Computed values

Within HSE06 + a hydrogenic model with r2SCAN's band mass, Sn incorporated on the In sublattice (SnIn) in ZB indium monophosphide (remark: this method missed its lab check) is found to have a (+/0) level relative to the valence band maximum of 1.42 eV and a donor ionization energy (+/0) of 0.00 eV.

Within PBEsol + dilute-defect thermodynamics, a Si-site vacancy (VSi) in cubic cobalt monosilicide [P2_13] (remark: the same calculation in r2SCAN missed its lab check on diffusion in compounds) is found to have an Arrhenius formation energy at 300 °C at exact stoichiometry of 1.92 eV, an effective defect formation energy E_f,eff from the local Arrhenius slope of concentration at 300 °C, off-stoichiometric with 0.2 at.% excess Co of 1.24 eV and an effective defect formation energy E_f,eff from the local Arrhenius slope of concentration at 300 °C, off-stoichiometric with 0.2 at.% excess Si of 3.27 eV.

Re incorporated on the Zr sublattice (ReZr) in monoclinic zirconium oxide (net spin 1 μB at charge +2 and 2 μB at charge +1) was studied in HISS (remark: the host also self-traps holes; such values missed their lab check), where its emission linewidth at 0 K for hole capture by the +1 charge state equals 0.54 eV.

Within scalar-relativistic r2SCAN, an isolated neutral Zn–Te atom pair (lowest electronic state found, positive if the Te end is positive) is found to have a net electric dipole at a pair distance of 0.3 Å of -0.82 D, a net electric dipole at a pair distance of 0.35 Å of -0.45 D, a net electric dipole at a pair distance of 0.4 Å of -1.60 D, a net electric dipole at a pair distance of 0.45 Å of 0.42 D, a net electric dipole at a pair distance of 0.5 Å of -1.02 D and a net electric dipole at a pair distance of 0.6 Å of -1.80 D.

Within HISS, a H–N defect pair (H_i–N_i) in monoclinic hafnium dioxide (net spin 1 μB at charge +3 and 0 μB at charge +2, in a metastable form at charge +2) (remark: the pair isn't bound at some charges; this method missed its lab check) is found to have a (3+/2+) level relative to the valence band maximum of 2.44 eV and a (3+/2+) level's depth below the conduction band minimum of 4.13 eV.

Within transition-state theory on r2SCAN+rVV10, bis(cyclopentadienyl)ruthenium adsorbed on a full inhibitor layer of pyridine (bound by pyridine → pyridine*; 2.5 per nm²) on clean Ru(0001) (1.57 nm² cell) (remark: not checked against measurements; with estimated vibrations) is found to have an Arrhenius E_des for intact molecular desorption at 250 °C of 0.69 eV, a log₁₀ of the Arrhenius prefactor for desorption of the intact molecule, in s⁻¹, at 250 °C of 16.3, a log10 of the molecular desorption rate constant in s⁻¹ at 150 °C of 8.0, a log10 of the molecular desorption rate constant in s⁻¹ at 250 °C of 9.6 and a log10 of the molecular desorption rate constant in s⁻¹ at 350 °C of 10.7.

An inhibitor layer of ethanethiol (bound by EtSH + OH* → C2H5S* + H2O) on non-crystalline Al2O3 with 7.2 surface OH groups per square nanometer (1.11 nm² cell) was studied in rev-vdW-DF2//r2SCAN+rVV10 (remark: r2SCAN+rVV10 missed its lab check on layers' densities and losses; one patch of a glass that a learned potential made; the full layer is unfavourable at 200 °C and 100 Pa; the slab has a lower form), where its reaction energy per additional molecule on increasing the coverage from 3.6 to 4.5 nm⁻² equals 0.24 eV and its reaction energy per additional molecule on increasing the coverage from 4.5 to 5.4 nm⁻² equals 0.78 eV.

ZrO2:Ba (3.12 cat%) in the monoclinic P21/c phase with compensating V_O on 1.56% of sites (stress-free, one quasi-random Zr31BaO63 cell) was studied in r2SCAN+rVV10, where its density (ρ) equals 5.849 g/cm^3 and its effective infrared-active mode frequency equals 340 1/cm.

Within r²SCAN, an ordered alloy formed by replacing 1 out of every 4 As atoms with P in gallium monoarsenide [F-43m] (neutral Ga4As3P cell of symmetry P-43m, in shear on (111) along [11-2], other stresses relaxed) is found to have a d(Ga–As) of the most stretched bond at shear strain γ = 38.5% of 2.564 Å, a d(Ga–As) of the most stretched bond at shear strain γ = 42% of 2.580 Å, a d(Ga–As) of the most stretched bond at shear strain γ = 45.5% of 2.597 Å and a d(Ga–As) of the most stretched bond at shear strain γ = 49% of 2.601 Å.

Ag diffusing by the vacancy mechanism in cubic nickel monoaluminide [Pm-3m] (on Ni's site, paired with a vacancy of Ni) was studied in optB86b-vdW on r2SCAN geometries (remark: not checked against measurements), where its vacancy–solute binding energy, positive for attraction equals 0.07 eV.

Within LAK on r2SCAN geometries, a Ga atom (bonded to 4 O at 1.81 to 1.90 Å) in InGaZnO4 (amorphous, low density, 5.24 g/cm³) (defect-free, quenched sample 5) (remark: such values missed their lab check; a learned potential made the glass) is found to have a ⁷¹Ga quadrupolar coupling constant C_Q of -21.7 MHz.

gaseous TiFCl (name: chlorofluorotitanium) was studied in ωB97M-V//ωB97X-D3(BJ) (remark: a ground state's spin is unsure), where its anion relaxation energy (E_relaxed − E_neutral geometry) equals -0.10 eV.

Within r2SCAN+rVV10, NEt3 adsorbed on α-cristobalite SiO2(101) with 2.4 OSiMe3 and 2.4 OH per nm² (coverage 0.61 per nm², intact) (remark: not checked against measurements; distant slab atoms move, so it may depend on the cell's size; one of several forms of this termination) is found to have an E_ads (negative for stable adsorption) of -0.62 eV.

Within r2SCAN+rVV10, BN [P63/mmc] (layered hexagonal structure, in tension along [0001], other stresses relaxed) is found to have a lateral strain ε_lat normal to the plane containing the load axis and [2-1-10] at 15% longitudinal tensile strain of 0.0 %, a lateral strain ε_lat normal to the plane containing the load axis and [2-1-10] at 17.5% longitudinal tensile strain of 0.0 % and a lateral strain ε_lat normal to the plane containing the load axis and [2-1-10] at 20% longitudinal tensile strain of 0.0 %.

Within ωB97M-V//ωB97X-D3(BJ), gaseous VO(OMe)2 (name: dimethoxooxovanadium) (remark: not checked against measurements; unsure, as CCSD(T) disagrees) is found to have a vertical ionisation energy (VIE) of 8.61 eV and an adiabatic ionization energy (AIE) of 8.27 eV.

The reaction N-H* + Hf(NMe2)4 → N-Hf(NMe2)3* + HNMe2 (Hf(NMe2)4 = tetrakis(dimethylamido)hafnium) at a full inhibitor layer of butyltrihydroxysilane (bound by Si(nBu)(OH)3 + NH2* → SiC4H11O3* + NH3; 3.4 per nm²), less one molecule per cell, on amorphous Si3N4 with 4.3 NH2 and 4.3 NH per nm² (1.16 nm² cell) was studied in rev-vdW-DF2//r2SCAN+rVV10 (remark: not checked against measurements; an unconfirmed saddle; its edge-sharing tetrahedra may be unusually reactive; one patch of a glass that a learned potential made; the reference layer relaxed to a lower form; the slab has a lower form), where its ΔE‡ relative to the separated reactants equals 0.49 eV, its barrier height measured from the adsorbed state equals 1.69 eV and its ΔE‡ shift of the TS level by the inhibitor (inhibited − uninhibited, best site on each) equals 1.12 eV.